Simulation summary

Within r2SCAN, TaNi<sub>5</sub> [P-1] is found to have a lattice constant a of 3.543 Å, a lattice constant b of 4.410 Å, a lattice constant c of 5.109 Å, a density of 11.41 g/cm³, a mean distance to the nearest neighbour of 2.489 Å and a mean distance from Ta to its 12 nearest neighbours of 2.551 Å.
BaZnTiSe4 [P4/nbm] was studied in BEEF-vdW, where its hole mass (harmonic mean over directions) equals 0.778 m_e.